At the r2SCAN meta-GGA level, CoMnTe2 in P-3m1 shows a B0 of 72 GPa.
At the r2SCAN meta-GGA level, tetragonal Zr₃Ni₄Sn₃ in No. 119 shows a B0 of 140 GPa.
At the r2SCAN meta-GGA level, rhombohedral NaSr₃CdAsS₃ in No. 160 shows a B0 of 47 GPa.
At the r2SCAN meta-GGA level, orthorhombic TiFeB₆ in No. 31 shows a B0 of 265 GPa.
According to r2SCAN meta-GGA, cubic RuRh₇As₄ in No. 215 has a B0 of 212 GPa.
According to r2SCAN meta-GGA, TbRuAsO in P4/nmm has a B0 of 116 GPa.
According to r²SCAN+rVV10, tetragonal SmSn₂O₃Cl in No. 129 has a B0 of 54 GPa.
At the r2SCAN meta-GGA level, orthorhombic Al₂Se₃ in No. 44 shows a B0 of 33 GPa.